[optB88-vdW//rev-vdW-DF2] an adlayer of SiH3 on Ru(10-11), 0.93 nm² cell (remark: at best metastable in rev-vdW-DF2): mean energy of formation per adsorbate from SiH4(g) and H2(g) at 1.1 per nm² = -2.40 eV, mean energy of formation per adsorbate from SiH4(g) and H2(g) at 2.2 per nm² = -2.35 eV, mean energy of formation per adsorbate from SiH4(g) and H2(g) at 3.2 per nm² = -2.29 eV, mean energy of formation per adsorbate from SiH4(g) and H2(g) at 4.3 per nm² = -2.24 eV, mean energy of formation per adsorbate from SiH4(g) and H2(g) at 5.4 per nm² = -2.07 eV, mean energy of formation per adsorbate from SiH4(g) and H2(g) at 6.5 per nm² = -1.62 eV
[r2SCAN+rVV10] an α-In2Se3-type monolayer of In2Se3, at -2% biaxial strain, in a form with sixfold metals and the middle anion moved along a lattice vector, on the polar form's lattice (remark: not checked against measurements): relative energy with respect to the polar structure = -39.63 meV per 5-atom cell
[LC-ωPBE-D3(BJ)/SMD//B3LYP-D4] F⁻ attack on a MoO2(OH)-OMoO2OH cluster representing MoO3 with Mo–O bond rupture in aqueous medium, 3 additional explicit water molecules, 1 M etchant, pathway in which the metal first binds the incoming group (remark: this method missed its lab check; includes the metal's uptake of water; the metal may hold too few waters; forms with a further bridge, which can be much lower, were left out): free energy of the pre-reaction complex with respect to the isolated reactants at 25 °C = -19.9 kJ/mol, ΔG at 25 °C from the separated reactants to the first transition state (Mo–F bond formation with hydrogen transfer) = -2.5 kJ/mol, ΔG(separated reactants → intermediate) at 25 °C, with the bond still intact and a new ligand other than water on the metal = -26.7 kJ/mol, relative Gibbs energy of the post-reaction complex (25 °C, separated reactants as zero) = -10.2 kJ/mol
[CCSD(T)//ωB97X-D3(BJ)] electron-attachment-induced cleavage of vapor-phase TaH2Cl3 into neutral TaH2Cl2 and the atomic chlorine anion (remark: not checked against measurements): 0 K thermochemical limit for the reaction = 0.62 eV
[harmonic transition-state theory on RPBE//rev-vdW-DF2] AlH2(CH3)(a) → AlH2(a) + CH3(a), NiAl(110), Al/Ni termination: log10(k_f/s⁻¹) at 200 °C = 1.5, log10(k_f/s⁻¹) at 300 °C = 3.4, log10(k_f/s⁻¹) at 400 °C = 4.7, base-10 logarithm of the per-site reverse rate constant in s⁻¹ at 300 °C and unit coverages = 11.6, log10 of the reactive sticking probability at 300 °C = -0.7
[scalar-relativistic r2SCAN] free pair of neutral zirconium and thallium atoms, lowest state found, a positive value means Tl is the positive end of the dipole: dipole moment function μ(R) at R = 1.4 Å = -0.89 D, dipole moment function μ(R) at R = 1.5 Å = -1.12 D, dipole moment function μ(R) at R = 1.6 Å = -3.14 D, dipole moment function μ(R) at R = 1.8 Å = -2.38 D, dipole moment function μ(R) at R = 2 Å = -1.77 D, dipole moment function μ(R) at R = 2.2 Å = -1.90 D
[r2SCAN+rVV10] slab model of the monoclinic HfO2 (101) surface (P21/c, free-standing, 5 cation layers), bare surfaces (remark: the same calculation in HSE06 missed its lab check; the k-mesh can miss a band edge): E_vac − E_VBM(bulk) on the side with the higher vacuum level = 7.41 eV, bulk-referenced ionization potential on the side with the lower vacuum level = 6.68 eV
[CCSD(T)//PBE0-D3(BJ)] gas-phase reaction SbH2(NMe2) → SbH2 + NMe2 (remark: not checked against measurements): BDE at 298 K = 207.1 kJ/mol